First-principles data

## monoclinic AgP2VS6 (space group P2/c), sheet, 2 layers
optB88-vdW results
remark: not the ground state
near-Fermi-level density of states (DOS, window half-width ≈ 0.2 eV): 0.248 states/eV per atom
spin polarisation in the vicinity of the Fermi level: 97.50 %
max. atomic spin moment m_s: 1.838 μ_B

## tetragonal Ag-Zn compound Ag4Zn5 (space group I4/mmm), (100)-oriented surface, 8.2 Å film
HSE06 results
near-Fermi-level density of states (DOS, window half-width ≈ 0.2 eV): 0.261 states/eV per atom

## strontium manganese rhodium germanide SrMnRhGe2, (100) film, about 8 Å thick, with Fe for the outermost Mn
HSE06 results
near-Fermi-level density of states (DOS, window half-width ≈ 0.2 eV): 0.304 states/eV per atom
spin polarisation in the vicinity of the Fermi level: 12.84 %
max. atomic spin moment m_s: 3.860 μ_B

## orthorhombic La-Ir-In compound LaIrIn2 (space group Cmcm), (010)-oriented surface, 5.1 Å film
r2SCAN+SOC results
near-Fermi-level density of states (DOS, window half-width ≈ 0.2 eV): 0.896 states/eV per atom

## nickel disulfide, (100) film, about 9 Å thick, with Te for the outermost S
PBEsol results
near-Fermi-level density of states (DOS, window half-width ≈ 0.2 eV): 0.664 states/eV per atom

## orthorhombic Ba-Co-Ga compound BaCo2Ga5 (space group Immm), (010)-oriented surface, 6.9 Å film
HSE06 results
remark: doubtful
near-Fermi-level density of states (DOS, window half-width ≈ 0.2 eV): 0.320 states/eV per atom

## hexagonal Y-Rh-Al-Sn compound Y3RhAl3Sn2 (space group P-62m), (10-10)-oriented surface, 6.2 Å film
HSE06 results
near-Fermi-level density of states (DOS, window half-width ≈ 0.2 eV): 0.537 states/eV per atom

## PdGa (space group P213), (001) surface, 9.8 Å film
r²SCAN results
near-Fermi-level density of states (DOS, window half-width ≈ 0.2 eV): 0.288 states/eV per atom

## tetragonal Ti-Mo-Cu compound Ti3MoCu2 (space group P4/mmm)
r2SCAN+SOC results
near-Fermi-level density of states (DOS, window half-width ≈ 0.2 eV): 1.151 states/eV per atom

## tetragonal W-Mo compound W6Mo (space group I4/mmm), (100)-oriented surface, 4.7 Å film
r²SCAN results
remark: doubtful: the cells may differ in a second way, such as a distortion that only some of them made, so their differences needn't come from the stated change
near-Fermi-level density of states (DOS, window half-width ≈ 0.2 eV): 1.153 states/eV per atom

## BaRhPtIn2 (space group P4/nmm), (100) surface, 9.3 Å film
HISS+SOC results
near-Fermi-level density of states (DOS, window half-width ≈ 0.2 eV): 0.328 states/eV per atom

## orthorhombic tantalum tungsten germanide Ta2WGe6 (space group C222), (001)-oriented surface, 20.1 Å film
r2SCAN+SOC results
near-Fermi-level density of states (DOS, window half-width ≈ 0.2 eV): 0.440 states/eV per atom

## tetragonal Nb-Rh compound Nb2Rh (space group I4/mcm), (100)-oriented surface, 9.3 Å film
HSE06 results
near-Fermi-level density of states (DOS, window half-width ≈ 0.2 eV): 0.861 states/eV per atom

## rhombohedral Au2GeSb (space group R-3m), (11-20)-oriented surface, 5.9 Å film
PBEsol results
near-Fermi-level density of states (DOS, window half-width ≈ 0.2 eV): 0.544 states/eV per atom

## hexagonal Ca-Hg-Sn compound CaHgSn (space group P63mc), (10-10)-oriented surface, 8.3 Å film
PBEsol results
near-Fermi-level density of states (DOS, window half-width ≈ 0.2 eV): 0.643 states/eV per atom

## cubic V-Mn-Fe-Al compound VMnFeAl (space group F-43m), (110)-oriented surface, 8.0 Å film
rev-vdW-DF2 results
remark: doubtful
near-Fermi-level density of states (DOS, window half-width ≈ 0.2 eV): 0.992 states/eV per atom
spin polarisation in the vicinity of the Fermi level: -33.03 %
max. atomic spin moment m_s: 2.735 μ_B